formula & space group & theory & quadrupole coupling size (O) [MHz] & highest NQR line (O) [MHz] \\
\hline
MgPo(BO3)2 & R-3 & r2SCAN meta-GGA & 4.35 & 1.21 \\